DFT results

TiNbZr4Zn6 (I4/mmm) by OFR2 (remark: doubtful: it includes the strain energy of another functional's geometry) => ΔEf -0.21 eV per atom
TaTi3Mo4 (Pmmm) by WC (remark: doubtful: it includes the strain energy of another functional's geometry) => ΔEf -0.08 eV per atom
Lu2HfIr3Co3In3 (Imm2) by PET-OMat-S (machine-learned potential) (remark: not the ground state) => ΔEf -0.44 eV per atom
AgMg2GaS4 (I-42m) by SevenNet-0 (machine-learned potential) => ΔEf -0.96 eV per atom
Zr2MoCu (Fm-3m) by r2SCAN => ΔEf -0.07 eV per atom
ZnBiAsSe (R3m) by PBEsol => ΔEf -0.20 eV per atom
MgYAg2 (Fm-3m) by r2SCAN => ΔEf -0.31 eV per atom
BaBi2Te4 (R-3m) by r2SCAN+rVV10 => ΔEf -0.73 eV per atom
ZrSe2Br2 (C2/m) by BEEF-vdW => ΔEf -1.23 eV per atom
Sn2SiGe3 (P3m1) by r2SCAN+rVV10 => ΔEf 0.09 eV per atom
RbZnI3 (Cmc21) by HSE06 => ΔEf -1.19 eV per atom
NaPd2H (Fd-3m) by LDA => ΔEf -0.16 eV per atom